Cd5Se4Te [I-4]; HSE; a 9.842 Å; c-axis lattice parameter 6.229 Å; theoretical density 5.535 g/cm³; mean distance to the closest neighbouring atom 2.678 Å; shortest interatomic distance 2.661 Å
scheelite-type barium molybdate, P dopant on a Mo site, substituted fraction x = 1/4; GGA-PBEsol; a 5.500 Å; c-axis lattice parameter 12.71 Å; ⟨d_NN⟩ (dopant site, 4-fold coordination) 1.552 Å; lattice volume change on a per-atom basis -2.051 %
Nb₈Mn [I4/mmm]; r²SCAN; a 9.765 Å; c-axis lattice parameter 3.239 Å
anti-bixbyite zinc nitride, Ge dopant on a N site (site 1 of 2), substituted fraction x = 1/16; r²SCAN; a 9.871 Å; ⟨d_NN⟩ (dopant site, 6-fold coordination) 2.438 Å; lattice volume change on a per-atom basis 4.771 %
TaSnPtS₆, free-standing 2D crystal; GGA-PBEsol; a 3.513 Å; b-axis length 18.76 Å; thickness between the outermost atoms 2.884 Å
FeCoPI [Pmm2]; r2SCAN+rVV10; a 3.696 Å; b-axis length 3.734 Å; c-axis lattice parameter 5.382 Å; theoretical density 6.097 g/cm³; mean distance to the closest neighbouring atom 2.229 Å; mean interlayer distance 5.381 Å
Sr₃BiO₆ [R3̄], Ba dopant on a Sr site (site 2 of 2), x_Ba = 16.7%; r²SCAN; a 6.234 Å; c-axis lattice parameter 14.81 Å; ⟨d_NN⟩ (dopant site, 6-fold coordination) 2.821 Å; lattice volume change on a per-atom basis 1.118 %
PbAt₂ [C2/m], I dopant on an At site, substituted fraction x = 1/24; r2SCAN+rVV10; a 7.972 Å; b-axis length 4.606 Å; c-axis lattice parameter 7.771 Å; ⟨d_NN⟩ (dopant site, 3-fold coordination) 3.252 Å; lattice volume change on a per-atom basis -0.177 %
V-phase Sc₂AlSi₂; r²SCAN; a 6.582 Å; c-axis lattice parameter 4.000 Å
Si2CN4 [Aea2], Ge substituting for C, 1 in 4; HSE; a 5.483 Å; b-axis length 13.88 Å; c-axis lattice parameter 4.861 Å; ⟨d_NN⟩ (dopant site, 2-fold coordination) 1.640 Å; lattice volume change on a per-atom basis -1.741 %
cubic BaSnO3 [Pm-3m], Ti substituting for Ba, 1 in 7; r²SCAN; a 4.150 Å; lattice volume change on a per-atom basis 1.365 %
Nb2GaC MAX phase [P63/mmc], Au substituting for Nb, 1 in 16; r²SCAN; a 3.130 Å; c-axis lattice parameter 13.73 Å; ⟨d_NN⟩ (dopant site, 3-fold coordination) 2.526 Å; lattice volume change on a per-atom basis 0.739 %